## PtSiGe [P4/nmm], 1:1 superlattice
r2SCAN results
volume: 17.1 Å³ per atom

## BaSr2Mg [P4mm]
HSE06 results
bulk modulus: 13 GPa

## AgAuZnGeTe4 [I-4], 1 + 1 superlattice
r2SCAN results
density: 6.554 g/cm³
mean distance to the nearest neighbour: 2.668 Å
lattice constant a: 6.303 Å
lattice constant c: 12.16 Å
mean distance from Ag to its 4 nearest neighbours: 2.784 Å
mean distance from Au to its 4 nearest neighbours: 2.722 Å

## CeAuGe [P63mc]
MACE-MPA-0 (machine-learned potential) results
formation energy: -0.74 eV per atom

## IrNi3 [Imm2]
r2SCAN results
volume: 11.6 Å³ per atom

## PbSeS [P2/m], 1 + 1 superlattice
HSE06 results
mean distance from Se to its nearest neighbour: 2.344 Å
mean distance from S to its nearest neighbour: 2.065 Å

## CaLaCu2Si4 [Amm2]
HSE06 results
density of states within about 0.4 eV of the Fermi level: 0.238 states/eV per atom

## FeN2 [Pnnm]
mBEEF results
volume: 7.6 Å³ per atom

## Mo4Rh2CoNi [P2_1/m], 2:2 superlattice
PBEsol results
computed band gap: 0.00 eV

## HfZrZnN [Amm2], 1:1 superlattice
SG4 results
density of states within about 0.4 eV of the Fermi level: 0.430 states/eV per atom

## CaPdAlSi [R3m]
RPA@r²SCAN results
formation energy: -0.55 eV per atom

## RbTlF2 [Pmmn], 2 + 2 superlattice
rev-vdW-DF2 results
volume: 23.3 Å³ per atom